Formula, Symmetry, Case, Theory, Remark, Phonon frequency at 50% cumulative lattice thermal conductivity [THz], Phonon MFP at 50% thermal conductivity accumulation [nm]
4H-SiC, -, "Cd dopant on a C site, 4H structure, hexagonal C site, charge-neutral, spin moment 2 μB, 1×10²⁰ defects per cm³, at 300 K in the relaxation time approximation", r²SCAN + T-matrix and Boltzmann transport, this method missed its lab check; leaves out scattering by the defect's spin or reorientation, 3.6, 220
α-Al2O3, -, "interstitial Co atom, charge state +1, 2 unpaired electrons, free-carrier scattering neglected, defect concentration 1 × 10²⁰ cm⁻³, T = 300 K, RTA", HSE06 (partly with r²SCAN force constants) + T-matrix and Boltzmann transport, the same calculation in r2SCAN missed its lab check on dopants that give free carriers; the defect's scattering is probably a little low; leaves out scattering by the defect's spin or reorientation, 3.9, 55
bixbyite In2O3, Ia-3, "interstitial C, charge +4, no free-carrier scattering, 1e20 defects/cm³, 300 K, relaxation-time approximation", PBEsol (partly with r²SCAN force constants) + T-matrix and Boltzmann transport, the same calculation in r2SCAN missed its lab check on dopants that give free carriers; the defect's scattering is probably a little low, 1.1, 170
ZnSe, -, "F dopant on a Se site, charge state +1, off-center F, free-carrier scattering neglected, defect concentration 1×10²⁰ cm⁻³, 300 K, RTA", PBEsol (partly with r²SCAN force constants) + T-matrix and Boltzmann transport, "the same calculation in r2SCAN missed its lab check on dopants that give free carriers; the defect's scattering is probably a little low; rough, as a distortion around the defect is nearly unstable", 1.1, 51
rhombohedral GaInZnO4, No. 160, "Na dopant on an In site, ordered structure, neutral defects at 1 × 10²⁰ cm⁻³, 300 K, RTA", PBEsol (partly with r²SCAN force constants) + T-matrix and Boltzmann transport, "the same calculation in r2SCAN missed its lab check; the real, disordered material conducts heat much less well", 1.3, 200
ZnO, -, "N dopant on an O site, charge 0, 1 unpaired e⁻, defect conc. 1E20/cm³, temp. 300 K, BTE-RTA", HSE06 (partly with r²SCAN force constants) + T-matrix and Boltzmann transport, the same calculation in r2SCAN missed its lab check; leaves out scattering by the defect's spin or reorientation; the change in the bonds probably reaches beyond the atoms calculated, 2.3, 73